When LaMg4Ni in Pmma is calculated with DFT (r2SCAN) (remark: metallic, and in good metals electrons carry most of the heat), the B/G is 2.64, the longitudinal elastic wave velocity (vl) is 4.45 km/s, the transverse acoustic velocity is 2.23 km/s, the Debye sound velocity vD is 2.51 km/s, the Debye temperature θD is 263 K and the κL,min is 0.62 W/(m K).

We ran r2SCAN+rVV10 shifted to the HSE06 gap on AuO3Se in P-1 and found that its n(0) is 2.21, its high-frequency dielectric constant is 4.90, its refractive index at a wavelength of 589 nm is 2.37, its long-wavelength refractive-index anisotropy is 0.350, its optical birefringence at 589 nm is 0.538 and its photon energy hν at the 1 per micron onset of direct absorption is 2.47 eV.

When Cu2Pd5Pt5 in C2/m is calculated with DFT (r2SCAN), the Fermi-level DOS projected onto Pd 4d orbitals (per eV per Pd atom) is 1.23, the Fermi-level DOS projected onto Pt 5d orbitals (per eV per Pt atom) is 1.49 and the Fermi-level DOS projected onto Cu 3d orbitals (per eV per Cu atom) is 0.34.

We ran r2SCAN+rVV10 on ordered TaTe1.5Se0.5 in P-6m2 and found that its average Ta Bader charge is 1.38 e, its average Te Bader charge is -0.63 e and its average Se Bader charge is -0.87 e.

When Cu2MgMn3O8 in P4_332 is calculated with r2SCAN+U, the calculated smallest valence-to-conduction band separation at the same k-point is 0.17 eV.

We ran r2SCAN with spin–orbit coupling on B2CaLi4O6 in Pnnm and found that its valence-band spin splitting is 0.00 meV, its spin-splitting parameter α of the valence band is 0.00 eV Å, its spin splitting of the conduction band is 0.00 meV and its spin-splitting coefficient αCB is 0.00 eV Å.

We ran DFT (r2SCAN) on AcH2 in Fm-3m and found that its color coordinate L* is 71, its color coordinate a* is -22, its colour coordinate b* is 1 and its C* is 22.

When AgY5Zn4 in P4/mmm is calculated with DFT (r2SCAN) (remark: metallic, and in good metals electrons carry most of the heat), the B/G is 1.88, the longitudinal elastic wave velocity (vl) is 4.39 km/s, the transverse acoustic velocity is 2.45 km/s, the Debye sound velocity vD is 2.73 km/s, the Debye temperature θD is 286 K and the κL,min is 0.64 W/(m K).

When Y4AsPTe2 in P2/m is calculated with r2SCAN+rVV10, the mean imaginary dielectric constant ε₂ due to interband transitions at wavelengths of 800 to 2500 nm is 3.9.

When CoNi2Rh in I-4m2 is calculated with DFT (r2SCAN), the V/N is 11.6 Å³/atom.

We ran r2SCAN shifted to the HSE06 gap on O9Rh2Sr3 in R-3c and found that its calculated excess of the optical onset over the energy gap is 0.02 eV, its photon energy hν at the 10 per micron onset of direct absorption is 2.20 eV, its direct optical absorption coefficient α at λ = 589 nm is 2.1 per μm and its ideal PCE at 0.5 μm absorber thickness (direct transitions only) is 20.4 %.

When CoTi2Zr in P4/mmm is calculated with DFT (r2SCAN), the magnetic moment is 0.24 μ_B/atom.